Simulation summary

r2SCAN+rVV10 run on hydrogen-terminated silicon (110) with one Si-H bond per top-layer atom, etch step (*Si)(*SiH)SiI2 → the surface without it + SiI2(g) (SiI2 leaving; once the site has reacted with 1 HI), periodic slab with a lateral area of 1.25 nm² (remark: its k-points omit Γ, so the gap may be too wide) finished: calculated initial thin-slab band gap including surface states = 1.76 eV, calculated thin-slab bandgap (transition state, surface states included) = 0.90 eV, calculated thin-slab E_gap incl. surface states after reaction and desorption of any volatile product = 1.86 eV
HSE06 on r2SCAN geometries run on amorphous oxide of In and Ga in the atomic ratio 1:2, O atom (bonded to 3 Ga; 2.86 Å from the defect) at an O vacancy (charge +2; the missing O was bonded to 3 Ga; nearest metals Ga at 1.9 Å, Ga at 2.1 Å, Ga at 2.4 Å, Ga at 3.1 Å and In at 3.3 Å) (remark: such values missed their lab check; a learned potential made the glass) finished: ¹⁷O QCC (C_Q) = 6.04 MHz
r2SCAN+rVV10 run on ferroelectric t-PbZr0.5Ti0.5O3(001) (space group P4mm) between O-terminated RuO2(101) electrodes in short circuit, 11 cation planes thick, ending in (Zr,Ti)O2, ordered alloy, rutile RuO2 strained to fit the film, abrupt single-domain model, planes counted from the interface that the polarization points away from (remark: not checked against measurements; the electrode is strained by up to 5.5%; an electrode reconstructed) finished: PDOS of cation plane 7 at the Fermi level = 3.5e-05 per eV per cation, PDOS of cation plane 8 at the Fermi level = 0.00017 per eV per cation, PDOS of cation plane 9 at the Fermi level = 0.0010 per eV per cation, PDOS of cation plane 10 at the Fermi level = 0.0065 per eV per cation, PDOS of cation plane 11 at the Fermi level = 0.037 per eV per cation
PBE0-D3(BJ)/SMD//B3LYP-D4 run on reaction in which H2O2 in water oxidizes the zinc–selenium bond of the ZnSe model cluster Zn(OH)(H2O)2-SeH, 1 M etchant, +3 explicit H2O, multi-step oxidation (remark: this method missed its lab check; includes the metal's uptake of water; the metal may hold too few waters) finished: Gibbs free energy of association of the separated reactants into the reactant complex at 25 °C = -14.5 kJ/mol, free energy of the Zn–O bond-forming transition state TS1 relative to the isolated reactants at 25 °C = 25.4 kJ/mol, ΔG(separated reactants → intermediate) at 25 °C, with the bond still intact and a new ligand other than water on the metal = -13.1 kJ/mol, TS2 free energy at 25 °C referenced to infinitely separated reactants (Se-O bond making, Zn-Se and O-O bond breaking, H transfer) = 88.5 kJ/mol, Gibbs free energy of the product complex relative to the separated reactants at 25 °C = -163.9 kJ/mol